Calculated properties

perovskite LaLuO3 ((111) film at 0% biaxial strain, space group Pnma) was studied in LDA (remark: not checked against measurements), where its strain energy referenced to the fully relaxed, stress-free cell equals 10.6 meV per formula unit and its ⟨σ∥⟩ (tension positive) equals -1.5 GPa. the gas-phase silylation SiH2I2 + SiH2Cl2 → SiH2ISiHCl2 + HI was studied in ωB97M-V//ωB97X-D3(BJ) (remark: not checked against measurements), where its enthalpy of reaction at 298 K equals 77.1 kJ mol⁻¹, its molar Gibbs energy change on reaction at 100 °C and a pressure of 1 bar equals 79.5 kJ mol⁻¹, its molar Gibbs energy change on reaction at 200 °C and a pressure of 1 bar equals 80.5 kJ mol⁻¹, its molar Gibbs energy change on reaction at 300 °C and a pressure of 1 bar equals 81.5 kJ mol⁻¹ and its molar Gibbs energy change on reaction at 400 °C and a pressure of 1 bar equals 82.4 kJ mol⁻¹. An In atom (with a share of the trapped electrons; neighbours O at 2.09, 2.16, 2.23 and 2.49 Å; nearest metal In at 2.75 Å; 3.03 Å from the defect) at interstitial H (charge -1; as a hydroxyl; nearest metals Zn at 2.3 Å, Zn at 2.4 Å, In at 3.0 Å, Ga at 3.0 Å and In at 3.0 Å) in a-InGaZnO4 (cooling rate 270 K/ps) was studied in r2SCAN (remark: not checked against measurements; a learned potential made the glass; metals trap two of the electrons, and in HSE06 such forms are almost never as stable as charge +1; without the cell's charged background, about 0.2 eV higher per unit of positive charge; with the core hole its sign may differ), where its initial-state chemical shift of the In 1s binding energy from its mean in the defect-free film equals 0.48 eV and its In 1s binding energy shift in the initial-state approximation, relative to the same atom without the defect equals 0.42 eV. [Pb(H2PO4)2(H2O)3] dissolved in water (roughly square pyramidal, singlet, ligand bound by 2 phosphoryl O, protonated at phosphoryl O ×4; ligand, in any protonation state: phosphate) was studied in ωB97M-V/SMD//B3LYP-D4 with no outer waters, where its IAO charge on Pb equals 1.32 e, its avg. IAO charge on a bound H2PO4 ligand equals -0.75 e, its average intrinsic atomic orbital (IAO) charge per coordinated water molecule equals 0.06 e and its partial charge on the most positive H atom from intrinsic atomic orbital analysis equals 0.438 e. Ru(CO)4 adsorbed on the Al-terminated (100) face of RuAl after preadsorption of 1.9 CH3CH(CH2)CH3 species per nm² (slab cell with a surface area of 1.07 nm²) was studied in optB88-vdW//rev-vdW-DF2 (remark: the same calculation in rev-vdW-DF2 missed its lab check on clean surfaces; an adsorbed state may be short-lived; it may split as it lands), where its energy of adsorption (negative = exothermic) equals -2.98 eV and its E_ads − E_ads(clean surface), positive if weaker equals 0.12 eV. Within LC-ωPBE-D3(BJ)/SMD//B3LYP-D4, Si–Si bond rupture in aqueous medium with HF2⁻ as the etching species (silicon represented by the cluster SiH2(SiH3)–SiH3) (4 extra explicit H2O, [etchant] = 1 M, associative pathway) (remark: this method missed its lab check) is found to have a ΔGRC relative to isolated reactants (T = 25 °C) of 30.5 kJ mol⁻¹, a Gibbs free energy of the first transition state (Si-F bond formation and 2 H transfers) relative to the separated reactants at 25 °C of 66.4 kJ mol⁻¹, a G(adduct intermediate) − G(separated reactants) at 25 °C of 65.2 kJ mol⁻¹, a free energy of the second transition state (Si–Si bond breaking, 2 hydrogen transfers) with respect to the isolated reactants at 25 °C of 116.8 kJ mol⁻¹ and a G_rel of the product complex (25 °C, reference: infinitely separated reactants) of -46.7 kJ mol⁻¹. Within r²SCAN with half a core hole, an O atom (neighbours Ga at 1.84 Å (which has 4 O), Ga at 1.90 Å (5 O), Ga at 1.91 Å (3 O); 2.96 Å from the defect) at an O vacancy (charge 0; the missing O was bonded to 1 In and 2 Ga; nearest metals Ga at 1.3 Å, Ga at 1.7 Å, In at 2.5 Å, Ga at 3.1 Å and Ga at 3.4 Å) in In-Ga-Zn oxide (amorphous, 1:4:1 metal atomic ratio) (broadening = 1 eV, energy calibrated to expt. ZnO peak) (remark: such values missed their lab check; a learned potential made the glass) is found to have an onset energy of the oxygen K-edge NEXAFS spectrum at the 0.25 Mb level of 532.97 eV, a spectral centroid Ec of the oxygen K-edge absorption in the range 528 to 548 eV of 539.30 eV and an O K-edge XAS peak position (only peak) of 539.2 eV. Within r²SCAN-D4/SMD//B3LYP-D4, Si–N bond cleavage in water of the SiRN model cluster Si(SiH3)2(NH2)–NHSiH3 by HF (3 extra explicit H2O, [etchant] = 1 M, associative pathway) (remark: this method missed its lab check; no saddle was found, so a constrained structure stands in for it; in ωB97M-V/SMD it lies below a neighboring minimum, so is no barrier from that side) is found to have a ΔG(TS3, Si–N cleavage) vs. separated reactants at 25 °C of -2.5 kJ mol⁻¹.